DFT results

Q: What does HSE06 with spin-orbit coupling give for rhombohedral LaBiTe₃ [R3m, no. 160]?
A: The Rashba parameter at the conduction band minimum (HSE06) is 4.05 eV Å, the HSE06 overall share of conduction-band-edge spins along a single axis is 50 %, the offset of the smallest direct gap above the band gap from the HSE06 hybrid functional with spin-orbit interaction is 0.00 eV, the HSE06 overall share of valence-band-edge spins along a single axis is 50 % and the valley splitting energy at the top of the valence band with the HSE06 hybrid functional is 0.000 meV.